DFT results

Within r²SCAN+rVV10, the reaction AlH2* + F* + SiH4(g) → AlH3* + SiH3F(g) at a top Al atom (originally bonded to 5 F) on amorphous AlF3 (a-AlF3) (1.39 nm² supercell) (remark: not checked against measurements; a state may be metastable; one site of one small amorphous model) is found to have a ΔE of ligand uptake of 1.20 eV. The reaction Mo(hfac)2* + Hhfac(g) → Mo(hfac)3* + 0.5 H2(g) at the added Mo atom (originally bonded to 4 Mo) on Mo(110) with an adatom (1.75 nm² cell) was studied in rev-vdW-DF2//r²SCAN+rVV10 (remark: not checked against measurements; a state may be metastable; crowded by its periodic images; its electronic state is in doubt), where its ΔE of ligand uptake equals -2.55 eV. The reaction In(acac)2* + F* + Sn(acac)2(g) → In(acac)3* + SnF(acac)(g) at a top In atom (originally bonded to 3 O and 3 F) on surface-fluorinated bixbyite In2O3(111) (F coverage: 3.4 atoms/nm²) (1.78 nm² supercell) was studied in ωB97M-V//r²SCAN+rVV10 (remark: not checked against measurements; a state may be metastable), where its ΔE of ligand uptake equals 0.28 eV. The reaction Al* + DME(g) → Al(DME)* (DME = 1,2-dimethoxyethane) at a top Al atom (originally bonded to 3 O and 3 F) on surface-fluorinated α-Al2O3(0001), 15.3 F nm⁻² (1.37 nm² supercell) was studied in rev-vdW-DF2//r²SCAN+rVV10 (remark: not checked against measurements; a state may be metastable), where its ΔE of ligand uptake equals 0.20 eV. The reaction Hf* + F* + SiBr4(g) → HfBr* + SiFBr3(g) at a top Hf atom (originally bonded to 6 F) on HfF4(100) facet (1.52 nm² supercell) was studied in HSE06-D3(BJ)//r²SCAN+rVV10 (remark: not checked against measurements), where its ΔE of ligand uptake equals -0.28 eV. Within HSE06-D3(BJ)//r²SCAN+rVV10, the reaction Hf(HCOO)2* + HCOOH(g) → Hf(HCOO)3* + H* (on O) at a top Hf atom (originally bonded to 6 O) on clean m-HfO2(-111) (1.31 nm² supercell) (remark: not checked against measurements; a state may be metastable) is found to have a ΔE of ligand uptake of -1.76 eV. Within r²SCAN+rVV10, the reaction Ti(hfac)* + F* + Hhfac(g) → Ti(hfac)2* + HF(g) at a top Ti atom (originally bonded to 4 O and 2 F) on fluorinated anatase TiO2(101), with 10.3 F per nm² (1.16 nm² cell) (remark: not checked against measurements; a state may be metastable; crowded by its periodic images) is found to have a ΔE of ligand uptake of 0.97 eV. The reaction Sc(CH3)* + F* + CH4(g) → Sc(CH3)2* + HF(g) at a top Sc atom (originally bonded to 6 F) on six-coordinated surface site of ScF3(100) (1.62 nm² supercell) was studied in HSE06-D3(BJ)//r²SCAN+rVV10 (remark: not checked against measurements), where its ΔE of ligand uptake equals 2.97 eV.